DFT results

Crystal  Case  Theory  Remark  Result
thermal-mode ALD of RhAl, step 1 RhH(PF3)4, step 2 AlH(CH3)2, on the RhAl(110) growth surface with both Al and Rh in the terminating layer  doses: 10 Pa for 2 s then 100 Pa for 10 s, with 5 s purges  a mean-field microkinetic model on r2SCAN+rVV10//rev-vdW-DF2 (worse than guessing on published processes)  this model missed its lab check; growth from the precursor alone may be false; saturation is unsure, as dense layers rebuild the surface; unlimited, CVD-like growth from an endless supply of gas, off the film's composition, with solid C favoured; the co-reactant alone keeps depositing its own metal  net areal density of Al atoms added per cycle at 400 °C 190 atoms/nm²; net areal density of Rh atoms added per cycle at 400 °C 0.36 atoms/nm²
thermal ALD of Al3Sc on Al/Sc-terminated Al3Sc(111) from ScBr3, then Al(CH3CH(CH2)CH3)3  doses: 10 Pa for 2 s then 100 Pa for 10 s, with 5 s purges  a mean-field microkinetic model on RPBE//rev-vdW-DF2 (worse than guessing on published processes)  this model missed its lab check; no growth of Al3Sc; that may be false, as this functional puts deposition too far uphill  net areal density of Al atoms added per cycle at 100 °C 0.00 atoms/nm²; net areal density of Sc atoms added per cycle at 100 °C 0.00 atoms/nm²; net areal density of Al atoms added per cycle at 200 °C 0.00 atoms/nm²; net areal density of Sc atoms added per cycle at 200 °C 0.00 atoms/nm²; net areal density of Al atoms added per cycle at 400 °C 0.00 atoms/nm²; net areal density of Sc atoms added per cycle at 400 °C 0.00 atoms/nm²
thermal ALD of Al3Ta on Al-terminated Al3Ta(110) from Ta((CH3)3CN)(N(CH3)2)3, then Al(CH3)3, then H2  doses: 10 Pa for 2 s then 100 Pa for 10 s then 100 Pa for 10 s, with 5 s purges  a mean-field microkinetic model on r2SCAN+rVV10//rev-vdW-DF2 (worse than guessing on published processes)  this model missed its lab check; growth from the precursor alone may be false; the model has no sink for the precursor's carbon, so any that stays limits growth; no growth of Al3Ta, with solid AlN favoured; that may be false, as this functional puts deposition too far uphill; not yet steady  net areal density of Al atoms added per cycle at 200 °C 0.00 atoms/nm²; net areal density of Ta atoms added per cycle at 200 °C 0.00 atoms/nm²
TiF4/Al(CH3)3 thermal ALD of Al3Ti (TiF4 dosed first) on Al-terminated Al3Ti(110)  doses: 10 Pa for 2 s then 100 Pa for 10 s, with 5 s purges  a mean-field microkinetic model on optB88-vdW//rev-vdW-DF2 (worse than guessing on published processes)  this model missed its lab check; saturation is unsure, as dense layers rebuild the surface; no growth of Al3Ti, with solid C favoured; that may be false, as this functional puts deposition too far uphill; not yet steady; the outcome rests on a by-product's vapour pressure, which is very unsure  net areal density of Al atoms added per cycle at 300 °C 0.00 atoms/nm²; net areal density of Ti atoms added per cycle at 300 °C 0.00 atoms/nm²
thermal ALD of TiAl on Al-terminated γ-TiAl(110) from TiCpCl3, then AlH3(N(CH3)3)  doses: 10 Pa for 2 s then 100 Pa for 10 s, with 5 s purges  a mean-field microkinetic model on RPBE//rev-vdW-DF2 (worse than guessing on published processes)  this model missed its lab check; the model has no sink for the precursor's carbon, so any that stays limits growth; no growth of TiAl; that may be false, as this functional puts deposition too far uphill; not yet steady  net areal density of Al atoms added per cycle at 200 °C 0.12 atoms/nm²; net areal density of Ti atoms added per cycle at 200 °C 0.00 atoms/nm²
IrAl thermal ALD on Al/Ir-terminated IrAl(110) using sequential pulses of Ir(acac)3, Al(CH3)2Cl and H2  doses: 10 Pa for 2 s then 100 Pa for 10 s then 100 Pa for 10 s, with 5 s purges, acac: acetylacetonate  a mean-field microkinetic model on rev-vdW-DF2 (worse than guessing on published processes)  this model missed its lab check; the model has no sink for the precursor's carbon, so any that stays limits growth; some by-products' volatility is assumed; saturation is unsure, as dense layers rebuild the surface; no growth of IrAl, with solid Al2O3 favoured; that may be false, as this functional puts deposition too far uphill; not yet steady  net areal density of Al atoms added per cycle at 100 °C 0.0053 atoms/nm²; net areal density of Ir atoms added per cycle at 100 °C 0.00 atoms/nm²; net areal density of Al atoms added per cycle at 200 °C 0.021 atoms/nm²; net areal density of Ir atoms added per cycle at 200 °C 0.00 atoms/nm²
thermal ALD of NiAl on Al/Ni-terminated NiAl(110) from Ni(Me-amd)2, then Al(CH3)2Cl, then H2  doses: 10 Pa for 2 s then 100 Pa for 10 s then 100 Pa for 10 s, with 5 s purges, Me-amd: N,N'-dimethylacetamidinate  a mean-field microkinetic model on r2SCAN+rVV10//rev-vdW-DF2 (worse than guessing on published processes)  this model missed its lab check; growth from the precursor alone may be false; the precursor already loosens a ligand as it lands; the model has no sink for the precursor's carbon, so any that stays limits growth; self-limited growth, with solid AlN favoured  net areal density of Al atoms added per cycle at 200 °C 2.0 atoms/nm²; net areal density of Ni atoms added per cycle at 200 °C 1.9 atoms/nm²
three-step Ru(CO)5/Al(N(CH3)2)3/H2 thermal ALD process for RuAl on Al-terminated RuAl(100)  doses: 10 Pa for 2 s then 100 Pa for 10 s then 100 Pa for 10 s, with 5 s purges  a mean-field microkinetic model on rev-vdW-DF2 (worse than guessing on published processes)  this model missed its lab check; growth from the precursor alone may be false; the model has no sink for the precursor's carbon, so any that stays limits growth; the cycles deposit an excess of the co-reactant's metal, off the film's composition, with solid C favoured; the co-reactant alone keeps depositing its own metal  net areal density of Al atoms added per cycle at 400 °C 740 atoms/nm²; net areal density of Ru atoms added per cycle at 400 °C 0.28 atoms/nm²
thermal ALD of CoAl on Al/Co-terminated CoAl(110) from CoCp(CO)2, then Al(C2H5)3  doses: 10 Pa for 2 s then 100 Pa for 10 s, with 5 s purges  a mean-field microkinetic model on r2SCAN+rVV10//rev-vdW-DF2 (worse than guessing on published processes)  this model missed its lab check; the model has no sink for the precursor's carbon, so any that stays limits growth; the slab's lower magnetic state isn't used; no growth of CoAl, with solid Al2O3 favoured; that may be false, as this functional puts deposition too far uphill  net areal density of Al atoms added per cycle at 100 °C 0.00 atoms/nm²; net areal density of Co atoms added per cycle at 100 °C 0.00 atoms/nm²
thermal ALD of CuAl2 on Al-terminated θ-CuAl2(001) from Cu(P(CH3)3)Cp, then Al(C2H5)3  doses: 10 Pa for 2 s then 100 Pa for 10 s, with 5 s purges  a mean-field microkinetic model on rev-vdW-DF2 (worse than guessing on published processes)  this model missed its lab check; the precursor already loosens a ligand as it lands; the model has no sink for the precursor's carbon, so any that stays limits growth; saturation is unsure, as dense layers rebuild the surface; growth, with solid C favoured; the amount may depend on the film's assumed reach; the co-reactant alone keeps depositing its own metal  net areal density of Al atoms added per cycle at 400 °C 43 atoms/nm²; net areal density of Cu atoms added per cycle at 400 °C 21 atoms/nm²